Computed values

* Ta3Se2S2 [Cm]: DFT (r2SCAN) (remark: doubtful: it includes the strain energy of another functional's geometry) enthalpy of formation -0.91 eV/atom
* titanium oxybromide (TiOBr) [Pmmn]: SevenNet-l3i5 (machine-learned potential) (remark: doubtful: it includes the strain energy of another functional's geometry) enthalpy of formation -2.18 eV/atom